DFT results

crystal; space group; theory; result
Mg2CdY3Cu3; Amm2; PET-MAD-S 1.6 (machine-learned potential); "modulus of rigidity (Hill average) 26.42 GPa; aggregate Young's modulus Y (VRH) 68.59 GPa; Γ-point frequency of the computational cell's topmost phonon branch 256.8 1/cm; ΔH_mix relative to MgYCu (P-62m) and CdYCu (P-62m) -6.422 meV per atom; isotropic Poisson ratio (VRH) 0.298; polycrystalline longitudinal elastic wave velocity vl 4.119 km/s"
AuAg4Al; Cmmm; PET-OMat-S (machine-learned potential); "modulus of rigidity (Hill average) 22.74 GPa; aggregate Young's modulus Y (VRH) 63.39 GPa; isotropic Poisson ratio (VRH) 0.394; polycrystalline longitudinal elastic wave velocity vl 3.525 km/s; speed of sound (shear waves, polycrystal) 1.473 km/s; Debye temperature ΘD from the average sound velocity 191.8 K"
YSc4Al3N8; R3m; DFT-PBEsol; "modulus of rigidity (Hill average) 146.7 GPa; aggregate Young's modulus Y (VRH) 359.1 GPa; elastic stiffness constant C11 418.6 GPa; elastic stiffness constant C12 128.2 GPa; elastic stiffness constant C13 95.53 GPa"
Mn2Fe10Pt2CoNi; Imm2; PET-OMat-S (machine-learned potential); "modulus of rigidity (Hill average) 67.81 GPa; aggregate Young's modulus Y (VRH) 175.6 GPa; Γ-point frequency of the computational cell's topmost phonon branch 283.1 1/cm; ΔH_mix relative to MnFe5PtCo (Amm2) and MnFe5PtNi (Amm2) 0.157 meV per atom; isotropic Poisson ratio (VRH) 0.295; polycrystalline longitudinal elastic wave velocity vl 4.876 km/s"